PET-MAD-S 1.6 (machine-learned potential) gives BeZnSe2 (space group R3m) (+1% biaxial strain in the (0001) plane) a strain energy of 1.784 meV per atom and a mean in-plane stress σ_∥ (positive = tensile) of 1.412 GPa. DFT-PBEsol predicts that bcc W has a bulk modulus B_0 of 326 GPa. Experiment gives it a bulk modulus of 310 GPa (bcc). mBJ predicts that rutile SnO2 (space group P42/mnm) (+0.75% biaxial strain in the (001) plane) has an average electron effective mass of 0.29 m_e. In the lab, unstrained SnO2 (P42/mnm) shows an electron mass of 0.3 m_e (density-of-states). DFT-r2SCAN gives CuRhRuTa (space group #99) (with the lattice vectors of TaRuRhAl) an average nearest-neighbor distance ⟨d_NN⟩ of 2.643 Å and a mean distance between the copper site and the 8 closest atoms of 2.670 Å.